Simulation summary

At the r²SCAN+rVV10 level, LiOH·H2O (C2/m) shows a bulk modulus of 39 GPa.